Computed values

Compound & Space group & Method & Formation energy [eV per atom] \\
\hline
ZrNbC & No. 189 & PET-OMat-S (machine-learned potential) & -0.1 \\
Pd6Au2CdAg3 & I4mm & r2SCAN+rVV10 & -0.2 \\
BaScGaTe4 & No. 111 & MACE-MPA-0 (machine-learned potential) & -1.1 \\
CaMg2Se3 & Immm & DFT (PBEsol) & -1.5 \\